Computed values

Within DFT (LDA), a BaMg2O3(100) slab (Immm, orthorhombic) (7.1 Å slab) is found to have an electron affinity of 2.20 eV.
Y on the Bi site (Y_{Bi}) (site 1 of 2) in rhombohedral barium bismuthate (sublattice concentration 1/6) was studied in mBEEF (remark: doubtful: it includes the strain energy of another functional's geometry), where its substitution energy equals -6.88 eV.
Sr3PbTe4 (P4/mmm) was studied in r²SCAN+rVV10, where its volume equals 36.4 Å³ per atom.
Si on the As site (Si_{As}) (site 5 of 6) in Ga5BAs6 (P1, triclinic) (sublattice concentration 1/24) was studied in PET-OMat-S (machine-learned potential), where its substitution energy equals 0.49 eV.